[DFT (PBEsol)] Au₅Y₂P₂ (#123) (remark: without LO-TO splitting): highest zone-center phonon = 389 cm⁻¹
[DFT (PBEsol)] Lu₂Sr₂O₅ (#123) (remark: without LO-TO splitting): highest zone-center phonon = 741 cm⁻¹